crystal	space group	theory	remark	mixing energy relative to BeO and BeTe in the P63mc structure [meV per atom]
Be2TeO	Cm	PET-OMAD-S (machine-learned potential)	doubtful: the cell and its end members may not have kept one structure	314.9